Simulation summary

An isolated sheet of InGaSSe (biaxial in-plane strain ε = -1%) was studied in PBE, where its directional harmonic mean hole mass ⟨1/m$_h$*⟩⁻¹ equals 0.290 m₀, its E(ε) − E(0) equals 1.888 meV per atom and its average in-plane stress σ$_{2D}$ (+ tensile, − compressive) equals -0.806 N/m.